Computed values

Compound  Case  Theory  Remark  Shortest bond length Cl-Zn (to the surface) [Å]  Longest bond length Cl-Zn (to the surface) [Å]  Height above the adsorbate-free surface's top heavy atom [Å]
bare a-InGaZnO4  Cl atom (bonded to 2 Zn of the surface) of reacted SiMe3Cl (split into C3H9Si (on O) and Cl (on Zn)), adsorbed at an areal density of 0.86/nm²  r2SCAN+rVV10  one small patch, and a learned potential made the glass; other products may be lower  2.29  2.44  0.4